Formula; System; Theory; Remark; Quadrupole coupling C_Q of ¹⁷O [MHz]
amorphous InGaZnO4 (cooled at 3 K/ps); "O atom (bonded to 2 In, 1 Ga and 1 Zn; 3.90 Å from the defect) at an O vacancy (charge 0; the missing O was bonded to 2 Ga and 1 Zn; nearest metals Ga at 1.4 Å, Zn at 1.4 Å, Ga at 2.1 Å, Zn at 3.5 Å and Zn at 3.6 Å)"; HSE06 on r2SCAN geometries; "such values missed their lab check; a learned potential made the glass"; -2.67